Relaxed structures from a DFT study of Al(CH3)2ClI adsorbed on Al/Cu-terminated θ-CuAl2(101)

They can include metastable forms and reference structures, such as a clean host or a free molecule. Learned potentials proposed many of the starting structures, and made any amorphous part.

A slab (Al49C2ClCu24H6I), relaxed in rev-vdW-DF2 with the first 30 atoms held:
83
Lattice="12.0884 0 0 -3.0221 11.6434 0 0 0 25" pbc="T T F"
Al 3.979 2.763 6
Al 10.023 2.763 6
Al 0.957 6.644 6
Al 7.001 6.644 6
Al -2.065 10.525 6
Al 3.979 10.525 6
Cu 0 1.254 6.348
Cu 6.044 1.254 6.348
Cu 3.022 5.135 6.348
Cu 9.066 5.135 6.348
Cu 0 9.016 6.348
Cu 6.044 9.016 6.348
Al 0.957 3.626 6.696
Al 7.001 3.626 6.696
Al 3.979 7.507 6.696
Al 10.023 7.507 6.696
Al 0.957 11.388 6.696
Al 7.001 11.388 6.696
Al 2.065 1.235 7.896
Al 8.11 1.235 7.896
Al -0.957 5.116 7.896
Al 5.088 5.116 7.896
Al 2.065 8.997 7.896
Al 8.11 8.997 7.896
Cu 3.022 3.607 8.244
Cu 9.066 3.607 8.244
Cu 0 7.488 8.244
Cu 6.044 7.488 8.244
Cu 3.022 11.369 8.244
Cu 9.066 11.369 8.244
Al 5.061 2.077 8.584
Al 11.121 2.101 8.584
Al 2.038 5.943 8.601
Al 8.089 5.963 8.593
Al -1 9.837 8.595
Al 5.072 9.839 8.601
Al 7.014 3.561 9.72
Al 3.961 7.464 9.712
Al 0.957 11.327 9.748
Al 6.987 11.384 9.68
Al 0.972 3.565 9.766
Al 10.04 7.441 9.761
Cu 3.004 2.04 10.142
Cu 9.049 2.054 10.14
Cu 2.998 9.814 10.135
Cu -0.01 5.917 10.153
Cu 6.015 5.943 10.18
Cu 9.026 9.812 10.196
Al 0.945 0.502 10.516
Al 6.988 0.515 10.495
Al 3.957 4.395 10.531
Al 10.068 4.35 10.49
Al 0.977 8.243 10.499
Al 7.015 8.253 10.514
Al 8.101 5.833 11.596
Al -0.963 9.766 11.581
Al 5.023 1.987 11.662
Al 11.064 1.972 11.689
Al 2.038 5.9 11.694
Al 5.018 9.763 11.651
Cu 3.041 0.422 12.032
Cu 9.025 0.456 12.009
Cu 0.042 4.286 12.044
Cu 6.054 4.279 11.959
Cu 9.116 8.146 12.047
Cu 3.026 8.206 12.011
Al 7.668 10.403 12.229
Al 7.696 2.533 12.347
Al 4.784 6.575 12.329
Al 1.678 10.296 12.346
Al 1.667 2.501 12.35
Al -1.335 6.343 12.356
Cl 5.777 6.532 14.566
H 4.874 10.314 14.559
I 8.501 9.337 14.677
H 3.757 9.34 15.539
C 4.765 9.785 15.519
Al 6.132 8.424 15.827
H 4.814 10.545 16.316
H 7.572 7.017 17.442
C 6.769 7.761 17.551
H 5.945 7.281 18.104
H 7.153 8.581 18.177

A slab (Al49C2ClCu24H6I), relaxed in rev-vdW-DF2 with the first 30 atoms held:
83
Lattice="12.0884 0 0 -3.0221 11.6434 0 0 0 25" pbc="T T F"
Al 3.979 2.763 6
Al 10.023 2.763 6
Al 0.957 6.644 6
Al 7.001 6.644 6
Al -2.065 10.525 6
Al 3.979 10.525 6
Cu 0 1.254 6.348
Cu 6.044 1.254 6.348
Cu 3.022 5.135 6.348
Cu 9.066 5.135 6.348
Cu 0 9.016 6.348
Cu 6.044 9.016 6.348
Al 0.957 3.626 6.696
Al 7.001 3.626 6.696
Al 3.979 7.507 6.696
Al 10.023 7.507 6.696
Al 0.957 11.388 6.696
Al 7.001 11.388 6.696
Al 2.065 1.235 7.896
Al 8.11 1.235 7.896
Al -0.957 5.116 7.896
Al 5.088 5.116 7.896
Al 2.065 8.997 7.896
Al 8.11 8.997 7.896
Cu 3.022 3.607 8.244
Cu 9.066 3.607 8.244
Cu 0 7.488 8.244
Cu 6.044 7.488 8.244
Cu 3.022 11.369 8.244
Cu 9.066 11.369 8.244
Al 5.053 2.072 8.583
Al 11.102 2.064 8.602
Al 2.054 5.961 8.605
Al 8.068 5.957 8.599
Al -0.983 9.839 8.583
Al 5.076 9.859 8.587
Al 7.019 3.546 9.717
Al 0.939 3.588 9.708
Al 10.022 7.448 9.749
Al 3.973 7.498 9.702
Al 0.969 11.323 9.722
Al 7.015 11.329 9.766
Cu -0.027 5.936 10.136
Cu 3.004 9.817 10.137
Cu 9.048 9.804 10.143
Cu 9.055 2.036 10.156
Cu 2.991 2.056 10.18
Cu 5.998 5.942 10.202
Al 0.937 0.51 10.532
Al 7.038 0.471 10.499
Al 3.978 4.367 10.514
Al 10.029 4.371 10.497
Al 0.946 8.28 10.492
Al 6.992 8.27 10.514
Al 5.069 1.953 11.61
Al 1.991 5.887 11.648
Al 8.084 5.879 11.612
Al 11.099 2.02 11.692
Al -1.021 9.744 11.664
Al 5.019 9.736 11.689
Cu 3.033 0.391 11.97
Cu 9.101 0.412 12.044
Cu 6.102 4.242 11.956
Cu -0.008 4.328 12.007
Cu 3 8.207 11.998
Cu 9.078 8.186 12.033
Al 1.75 2.695 12.313
Al -1.36 6.412 12.344
Al 4.621 6.454 12.29
Al 1.661 10.285 12.346
Al 7.708 10.27 12.349
Al 7.726 2.483 12.357
H 1.263 5.91 14.526
Cl 5.197 5.877 14.52
I 2.997 2.63 14.853
H 2.069 7.301 15.285
C 1.806 6.24 15.426
Al 3.382 5.154 15.822
H 1.099 6.176 16.27
H 5.103 4.228 17.509
C 4.21 4.866 17.569
H 4.516 5.828 18.011
H 3.503 4.391 18.266

A slab (Al49C2ClCu24H6I), relaxed in rev-vdW-DF2 with the first 30 atoms held:
83
Lattice="12.0884 0 0 -3.0221 11.6434 0 0 0 25" pbc="T T F"
Al 3.979 2.763 6
Al 10.023 2.763 6
Al 0.957 6.644 6
Al 7.001 6.644 6
Al -2.065 10.525 6
Al 3.979 10.525 6
Cu 0 1.254 6.348
Cu 6.044 1.254 6.348
Cu 3.022 5.135 6.348
Cu 9.066 5.135 6.348
Cu 0 9.016 6.348
Cu 6.044 9.016 6.348
Al 0.957 3.626 6.696
Al 7.001 3.626 6.696
Al 3.979 7.507 6.696
Al 10.023 7.507 6.696
Al 0.957 11.388 6.696
Al 7.001 11.388 6.696
Al 2.065 1.235 7.896
Al 8.11 1.235 7.896
Al -0.957 5.116 7.896
Al 5.088 5.116 7.896
Al 2.065 8.997 7.896
Al 8.11 8.997 7.896
Cu 3.022 3.607 8.244
Cu 9.066 3.607 8.244
Cu 0 7.488 8.244
Cu 6.044 7.488 8.244
Cu 3.022 11.369 8.244
Cu 9.066 11.369 8.244
Al 5.065 2.092 8.571
Al 11.105 2.084 8.59
Al 2.055 5.957 8.606
Al 8.074 5.955 8.598
Al -0.985 9.832 8.587
Al 5.058 9.85 8.595
Al 7.023 3.548 9.718
Al 3.965 7.495 9.717
Al 0.926 11.371 9.673
Al 0.965 3.56 9.755
Al 10.023 7.442 9.753
Al 7.014 11.334 9.75
Cu 3.002 2.041 10.149
Cu 9.052 2.038 10.146
Cu -0.027 5.925 10.144
Cu 9.053 9.803 10.14
Cu 6.009 5.936 10.19
Cu 2.979 9.822 10.174
Al 0.949 0.502 10.503
Al 7.001 0.505 10.503
Al 4.004 4.334 10.498
Al 10.028 4.367 10.506
Al 0.942 8.277 10.489
Al 7.022 8.253 10.509
Al 2.023 5.851 11.587
Al 8.083 5.873 11.624
Al 5.067 9.759 11.598
Al 5.024 1.942 11.682
Al 11.073 1.996 11.667
Al -1.009 9.777 11.67
Cu 6.096 4.231 11.95
Cu 9.093 0.413 12.028
Cu 2.978 0.453 12.038
Cu 0.012 4.313 12.031
Cu 3.006 8.2 12.046
Cu 9.093 8.191 12.035
Al 1.684 10.464 12.226
Al -1.357 6.405 12.348
Al 4.659 6.42 12.262
Al 7.742 10.302 12.335
Al 1.641 2.53 12.355
Al 7.71 2.471 12.359
Cl 5.084 6.129 14.57
I 1.981 8.552 14.594
H 5.577 9.771 14.639
C 5.541 9.393 15.673
Al 4.304 7.9 15.883
H 6.566 9.097 15.95
H 5.25 10.238 16.318
H 3.017 6.22 17.358
C 3.713 7.052 17.541
H 4.575 6.65 18.098
H 3.205 7.776 18.196

A slab (Al49C2ClCu24H6I), relaxed in rev-vdW-DF2 with the first 30 atoms held:
83
Lattice="12.0884 0 0 -3.0221 11.6434 0 0 0 25" pbc="T T F"
Al 3.979 2.763 6
Al 10.023 2.763 6
Al 0.957 6.644 6
Al 7.001 6.644 6
Al -2.065 10.525 6
Al 3.979 10.525 6
Cu 0 1.254 6.348
Cu 6.044 1.254 6.348
Cu 3.022 5.135 6.348
Cu 9.066 5.135 6.348
Cu 0 9.016 6.348
Cu 6.044 9.016 6.348
Al 0.957 3.626 6.696
Al 7.001 3.626 6.696
Al 3.979 7.507 6.696
Al 10.023 7.507 6.696
Al 0.957 11.388 6.696
Al 7.001 11.388 6.696
Al 2.065 1.235 7.896
Al 8.11 1.235 7.896
Al -0.957 5.116 7.896
Al 5.088 5.116 7.896
Al 2.065 8.997 7.896
Al 8.11 8.997 7.896
Cu 3.022 3.607 8.244
Cu 9.066 3.607 8.244
Cu 0 7.488 8.244
Cu 6.044 7.488 8.244
Cu 3.022 11.369 8.244
Cu 9.066 11.369 8.244
Al 5.077 2.075 8.605
Al 11.096 2.074 8.598
Al 2.037 5.951 8.587
Al 8.08 5.969 8.595
Al -0.983 9.846 8.59
Al 5.065 9.855 8.571
Al 6.987 3.614 9.717
Al 3.949 7.489 9.673
Al 7.023 11.31 9.718
Al 0.957 3.561 9.753
Al 10.036 7.453 9.751
Al 0.965 11.323 9.756
Cu 2.995 2.043 10.144
Cu -0.013 5.922 10.14
Cu 3.002 9.803 10.149
Cu 9.052 9.8 10.146
Cu 9.031 2.055 10.19
Cu 6.002 5.941 10.174
Al 0.962 0.486 10.506
Al 7.026 0.452 10.498
Al 3.965 4.395 10.489
Al 10.044 4.372 10.509
Al 0.949 8.264 10.503
Al 7.002 8.267 10.503
Al 5.046 1.969 11.586
Al 11.105 1.992 11.624
Al 8.089 5.878 11.599
Al 2.014 5.896 11.67
Al 5.024 9.704 11.682
Al -1.015 9.758 11.667
Cu 9.118 0.35 11.949
Cu 3.034 0.432 12.031
Cu 0.027 4.31 12.035
Cu 6.028 4.319 12.045
Cu 2.978 8.216 12.038
Cu 9.093 8.175 12.029
Al 4.706 6.583 12.226
Al 1.665 2.523 12.348
Al 7.681 2.539 12.262
Al -1.324 6.42 12.335
Al 7.71 10.233 12.359
Al 1.641 10.292 12.355
Cl 8.107 2.246 14.57
I 5.004 4.674 14.592
H 8.621 5.87 14.648
C 8.563 5.504 15.685
Al 7.323 4.012 15.886
H 9.582 5.212 15.987
H 8.258 6.356 16.314
H 6.025 2.328 17.344
C 6.721 3.158 17.537
H 7.579 2.751 18.096
H 6.211 3.88 18.193

A slab (Al49C2ClCu24H6I), relaxed in rev-vdW-DF2 with the first 30 atoms held:
83
Lattice="12.0884 0 0 -3.0221 11.6434 0 0 0 25" pbc="T T F"
Al 3.979 2.763 6
Al 10.023 2.763 6
Al 0.957 6.644 6
Al 7.001 6.644 6
Al -2.065 10.525 6
Al 3.979 10.525 6
Cu 0 1.254 6.348
Cu 6.044 1.254 6.348
Cu 3.022 5.135 6.348
Cu 9.066 5.135 6.348
Cu 0 9.016 6.348
Cu 6.044 9.016 6.348
Al 0.957 3.626 6.696
Al 7.001 3.626 6.696
Al 3.979 7.507 6.696
Al 10.023 7.507 6.696
Al 0.957 11.388 6.696
Al 7.001 11.388 6.696
Al 2.065 1.235 7.896
Al 8.11 1.235 7.896
Al -0.957 5.116 7.896
Al 5.088 5.116 7.896
Al 2.065 8.997 7.896
Al 8.11 8.997 7.896
Cu 3.022 3.607 8.244
Cu 9.066 3.607 8.244
Cu 0 7.488 8.244
Cu 6.044 7.488 8.244
Cu 3.022 11.369 8.244
Cu 9.066 11.369 8.244
Al 5.06 2.078 8.596
Al 11.112 2.069 8.607
Al 2.042 5.973 8.585
Al 8.087 5.95 8.601
Al -0.977 9.847 8.583
Al 5.064 9.847 8.588
Al 0.975 3.589 9.681
Al 10.005 7.48 9.715
Al 0.973 11.324 9.742
Al 7.005 3.564 9.757
Al 3.993 7.453 9.754
Al 7.008 11.322 9.752
Cu 3.007 9.805 10.149
Cu 9.046 9.805 10.142
Cu 9.044 2.043 10.151
Cu 3.001 2.052 10.181
Cu 6.032 5.926 10.154
Cu -0.042 5.967 10.166
Al 0.961 0.472 10.508
Al 7.005 0.489 10.507
Al 4.006 4.367 10.506
Al 9.973 4.411 10.504
Al 0.951 8.282 10.504
Al 7.006 8.259 10.507
Al 11.091 1.975 11.628
Al 2.041 5.883 11.568
Al 5.053 1.988 11.654
Al 8.067 5.905 11.71
Al -1.028 9.733 11.686
Al 5.041 9.758 11.658
Cu -0.016 4.273 11.876
Cu 3.036 0.399 11.994
Cu 9.083 0.424 12.031
Cu 6.072 4.31 12.042
Cu 3.042 8.187 12.028
Cu 9.065 8.198 12.027
Al 7.707 2.518 12.345
Al 1.657 2.561 12.308
Al 4.684 6.401 12.349
Al -1.294 6.528 12.327
Al 1.656 10.275 12.346
Al 7.709 10.288 12.345
H 10.298 3.474 14.17
Cl -0.197 6.545 14.496
I 2.22 3.277 14.943
C 10.457 3.502 15.261
H 10.548 2.461 15.608
H 9.548 3.931 15.715
Al -0.075 4.581 15.75
C 0.429 5.204 17.531
H 1.336 5.825 17.514
H -0.382 5.809 17.968
H 0.616 4.357 18.21
